Computed values

We ran GGA-PBEsol on the (0001) surface of Ge (space group P63/mmc) (12.0 Å film) and found that its mean distance to the nearest neighbour is 2.850 Å, its distance between the film's outermost nuclei is 9.430 Å and its shortest distance between two atoms is 2.825 Å. When a V_Ta[0] center in tantalum tungsten selenide TaWSe4 (space group P-6m2) (pure-element reservoirs, 24-atom supercell) is calculated with optB88-vdW (remark: doubtful: it includes the strain energy of another functional's geometry), the formation energy is 3.46 eV.